Computed values

compound  case  method  remark  Br 3d5/2 core-electron binding energy shift (ΔCEBE) relative to Br bound to B in an isolated BBr₃ molecule once the adsorbate-free substrate's work function is added [eV]
bare (111)-oriented copper surface  Br atom (bonded to B, and to Cu of the surface; one of 3 alike) of intact adsorbed BBr3, areal coverage of 1.14 per square nanometer  PBEsol ΔSCF on r²SCAN+rVV10 geometries  not checked against measurements; at best metastable, as a reacted form is lower  -2.41